crystal & space group & case & method & remark & result \\
\hline
4H-SiC & P63mc & Ca on C's site, on the 2b site with 4 Si neighbours at a mean 1.88 Å & r²SCAN with HSE06 band edges & - & zero phonon line (hole capture at charge +1) 1.67 eV; relaxation energy (hole capture at charge +1) 0.33 eV; mean phonon energy (hole capture at charge +1) 75 meV; lower bound on the Huang Rhys factor (hole capture at charge +1) 4.4; classical barrier to nonradiative capture (hole capture at charge +1) 1.35 eV; emission width at 300 K (hole capture at charge +1) 0.39 eV \\
α-quartz silica & P3_221 & Pd interstitial defect (Pd_i) & HSE & a lower state may be missing; this method missed its lab check on levels & zero phonon line (hole capture at charge 0) 4.34 eV; relaxation energy (hole capture at charge 0) 1.60 eV; mean phonon energy (hole capture at charge 0) 67 meV; classical barrier to nonradiative capture (hole capture at charge 0) 1.18 eV; emission peak if radiative (hole capture at charge 0) 2.74 eV; emission width at 300 K (hole capture at charge 0) 0.83 eV \\
YAl3N4 & Cm & substitutional Zn impurity at the Y site (Zn_Y), alloy with ordered site occupancies & HSE & a charge may not be stable; not checked against measurements & zero phonon line (electron capture at charge 0) 2.59 eV; relaxation energy (electron capture at charge 0) 0.77 eV; mean phonon energy (electron capture at charge 0) 68 meV; lower bound on the Huang Rhys factor (electron capture at charge 0) 11.3; classical barrier to nonradiative capture (electron capture at charge 0) 1.08 eV; emission peak if radiative (electron capture at charge 0) 1.82 eV \\
1T-HfS2 & P-3m1 & Nb on Hf's site & r²SCAN+rVV10 with HSE06 band edges & this method missed its lab check on levels & zero phonon line (hole capture at charge 0) 1.11 eV; relaxation energy (hole capture at charge 0) 0.32 eV; mean phonon energy (hole capture at charge 0) 35 meV; lower bound on the Huang Rhys factor (hole capture at charge 0) 9.4; classical barrier to nonradiative capture (hole capture at charge 0) 0.48 eV; emission width at 300 K (hole capture at charge 0) 0.33 eV \\
2H-tungsten diselenide & - & Zn interstitial defect (Zn_i) & HSE & a lower state may be missing; this method missed its lab check on levels & zero phonon line (hole capture at charge 0) 0.86 eV; relaxation energy (hole capture at charge 0) 0.02 eV; emission peak if radiative (hole capture at charge 0) 0.84 eV; emission width at 300 K (hole capture at charge 0) 0.08 eV \\
rhombohedral yttrium oxyfluoride & - & substitutional C impurity at the O site (C_O) & HSE & - & zero phonon line (hole capture at charge +1) 3.33 eV; relaxation energy (hole capture at charge +1) 1.38 eV; mean phonon energy (hole capture at charge +1) 72 meV; lower bound on the Huang Rhys factor (hole capture at charge +1) 19.3; classical barrier to nonradiative capture (hole capture at charge +1) 0.68 eV; emission peak if radiative (hole capture at charge +1) 1.94 eV \\
α-AlF3 & R-3c & N on F's site & r²SCAN with HSE06 band edges & - & zero phonon line (hole capture at charge -1) 7.03 eV; relaxation energy (hole capture at charge -1) 1.82 eV; mean phonon energy (hole capture at charge -1) 70 meV; lower bound on the Huang Rhys factor (hole capture at charge -1) 26.0; classical barrier to nonradiative capture (hole capture at charge -1) 3.72 eV; emission width at 300 K (hole capture at charge -1) 0.90 eV \\
wurtzite CdS & P63mc & Sb on Cd's site & HSE & a charge may not be stable & zero phonon line (electron capture at charge +2) 1.78 eV; relaxation energy (electron capture at charge +2) 0.50 eV; mean phonon energy (electron capture at charge +2) 37 meV; lower bound on the Huang Rhys factor (electron capture at charge +2) 13.7; classical barrier to nonradiative capture (electron capture at charge +2) 0.81 eV; emission peak if radiative (electron capture at charge +2) 1.27 eV \\